Computed values

| Crystal | Case | Method | Remark | Result |
|---|---|---|---|---|
| aqueous complex formation ([Zr(OH)₂(H₂O)₆]^2+ + C₅H₈O₂ = [Zr(C₅H₇O₂)(OH)(H₂O)₄]^2+ + 3 H₂O) | ligand, in any protonation state: acetylacetonate | ωB97M-V/C-PCM//B3LYP-D4 with no outer waters | not checked against measurements, and ωB97M-V/SMD's mean absolute error on binding constants is 8.1 log units | log10 of the equilibrium constant at 25 °C 9.6 |
| gaseous Co(SiCl3)(CO)3 | name: tricarbonyl(trichlorosilyl)cobalt | PBE0-D3(BJ)//ωB97X-D3(BJ) | - | electronic energy of the triplet relative to the singlet 0.27 eV |